Computed values

bare monoclinic ZrO2(-111), surface Zr atom (bonded to 6 O, and to 2 F of the adsorbate; 0.4 Å below the adsorbate-free surface's top heavy atom) beside reacted XeF2 (split into Xe (on Zr) and 2 × F (on Zr)), coverage 0.75 per nm²; r2SCAN ΔSCF on r2SCAN+rVV10 geometries (remark: its lab check passed, but had no case like this; other products may be lower; less sure for a transition metal in a compound); Zr 3d5/2 BE shift from the substrate signal 0.09 eV; Zr 3d5/2 initial-state shift vs. the substrate line -0.21 eV; Zr 3d5/2 XPS shift due to final-state effects, measured from the substrate's own peak 0.30 eV